First-principles data

Crystal & System & Method & Remark & Result \\
\hline
amorphous SiBCN with 8 at.% H (Si$_{28}$B$_{24}$N$_{54}$C$_8$H$_{10}$ model) & one NO molecule, at one cell's bottleneck, in a ring of 8 Si, 3 B and 11 N atoms, centred 1.95 Å from the nearest atom of the undisturbed glass, closest contact O to H 2.00 Å & PBE0-D3(BJ) on r2SCAN+rVV10 geometries & not checked against measurements; the glass is a bond-switching model; the search can miss sites where the gas takes an electron or reacts; for the intact gas, which may also react with the glass & percolation barrier for permeation through the glass, measured from the free gas 0.78 eV \\
amorphous Hf2Si2O5N2 & one He atom, at one cell's bottleneck, in a ring of 1 Hf, 5 Si, 4 N and 2 O atoms, centred 1.98 Å from the nearest atom of the undisturbed glass, closest contact He to O 2.17 Å & PBE0-D3(BJ) on r2SCAN+rVV10 geometries & not checked against measurements; a learned potential made the glass & percolation barrier for permeation through the glass, measured from the free gas 0.53 eV; diffusion energy barrier ΔE$_{diff}$ (top of the easiest pathway through the glass, with the lowest-energy site as zero) 0.52 eV \\
MgAl$_2$O$_4$ in non-crystalline form & one Ne atom, at one cell's bottleneck, in a ring of 5 Al and 5 O atoms, centred 1.16 Å from the nearest atom of the undisturbed glass, closest contact Ne to Al 2.15 Å & r2SCAN+rVV10 & not checked against measurements; a learned potential made the glass; bonds of the glass change & percolation barrier for permeation through the glass, measured from the free gas 2.87 eV; diffusion energy barrier ΔE$_{diff}$ (top of the easiest pathway through the glass, with the lowest-energy site as zero) 2.50 eV; zero-point energy (ZPE) correction to the energy barrier for permeation 0.05 eV \\
Si$_4$O$_5$N$_2$ in non-crystalline form & one H2 molecule, at one cell's bottleneck, in a ring of 7 Si, 4 N and 3 O atoms, centred 2.22 Å from the nearest atom of the undisturbed glass, closest contact H to O 2.25 Å & PBE0-D3(BJ) on r2SCAN+rVV10 geometries & not checked against measurements; a learned potential made the glass & percolation barrier for permeation through the glass, measured from the free gas 0.20 eV; diffusion energy barrier ΔE$_{diff}$ (top of the easiest pathway through the glass, with the lowest-energy site as zero) 0.34 eV \\
amorphous As2Se3 & one CO molecule, at one cell's bottleneck, centred 2.27 Å from the nearest atom of the undisturbed glass, closest contact C to As 2.84 Å & rev-vdW-DF2 on r2SCAN+rVV10 geometries & not checked against measurements; a learned potential made the glass; one of the path's saddles is unconfirmed, so the barrier may be too low; a lower path may be missing & percolation barrier for permeation through the glass, measured from the free gas 0.52 eV; diffusion energy barrier ΔE$_{diff}$ (top of the easiest pathway through the glass, with the lowest-energy site as zero) 0.76 eV \\
GeSe$_2$ in non-crystalline form & one CH4 molecule, at one cell's bottleneck, in a ring of 10 Ge and 10 Se atoms, centred 2.56 Å from the nearest atom of the undisturbed glass, closest contact H to Se 2.61 Å & rev-vdW-DF2 on r2SCAN+rVV10 geometries & not checked against measurements; a learned potential made the glass & percolation barrier for permeation through the glass, measured from the free gas 0.42 eV; diffusion energy barrier ΔE$_{diff}$ (top of the easiest pathway through the glass, with the lowest-energy site as zero) 0.62 eV \\
LaAlO$_3$ in non-crystalline form & one Ne atom, at one cell's bottleneck, in a ring of 2 Al, 2 La and 4 O atoms, centred 1.15 Å from the nearest atom of the undisturbed glass, closest contact Ne to O 2.33 Å & rev-vdW-DF2 on r2SCAN+rVV10 geometries & not checked against measurements; a learned potential made the glass; bonds of the glass change; the top is approximate, as no saddle converged & percolation barrier for permeation through the glass, measured from the free gas 1.94 eV; diffusion energy barrier ΔE$_{diff}$ (top of the easiest pathway through the glass, with the lowest-energy site as zero) 1.39 eV \\
Nb$_2$O$_5$ in non-crystalline form & one N2 molecule, at one cell's bottleneck, in a ring of 7 Nb and 7 O atoms, centred 2 Å from the nearest atom of the undisturbed glass, closest contact N to O 2.38 Å & r2SCAN on r2SCAN+rVV10 geometries & not checked against measurements; a learned potential made the glass; bonds of the glass change; a lower path may be missing & percolation barrier for permeation through the glass, measured from the free gas 2.50 eV \\